TaNbN [P-3m1], neutral interstitial Nb (Nb_i), 24-site supercell; r²SCAN; greatest distance moved by any host atom: 0.268 Å
ordered Sn0.375Si0.625 [Pm], neutral Si monovacancy (V_Si) (site 2 of 5), supercell size: 32 atoms, chemical potential limit: Sn-rich; GGA-PBEsol; formation energy E_f: 1.74 eV
KLi2F3 [I4/mmm], (100) facet, t_film = 9.4 Å; HSE; computed minimum direct energy gap: 7.914 eV
Ca2IrSn8 [P4/mmm], Sr incorporated on the Ca sublattice (Sr_Ca), sublattice concentration 1/8; MACE-MPA-0 (machine-learned potential); substitutional energy: -0.08 eV
MgLa2P2 [P4/mbm], (100) facet, t_film = 11.5 Å; SevenNet-l3i5 (machine-learned potential); γ_surf: 1.11 J/m^2
Sc2HfIr2 [P-3m1]; r²SCAN; unit-cell parameter a: 4.475 Å; c: 5.679 Å
ordered CdS0.6Se0.4 [Imm2], (010) facet, t_film = 10.5 Å; PET-OMAD-S+D3(BJ) (machine-learned potential); γ_surf: 0.58 J/m^2
GdSeO3Cl [Pnma]; PBEsol+SOC; net spin moment: 1.16 μB per atom
CaLa2Ru [C2/m], (100) facet, t_film = 18.8 Å; HSE12 (remark: doubtful: it includes the strain energy of another functional's geometry); γ_surf: 0.39 J/m^2
Sr2OTe [Cmcm], (100) facet, t_film = 10.6 Å; r²SCAN; electron affinity (EA): 1.91 eV
Sr2CoTcO6 [I4/m], (100) facet, t_film = 10.9 Å; HISS (remark: not the ground state); computed band-gap energy: 2.24 eV
Ba4Sr4Ca5 [I4/m]; vdW-DF2 (remark: doubtful: it includes the strain energy of another functional's geometry); formation energy from the elements: 0.04 eV/atom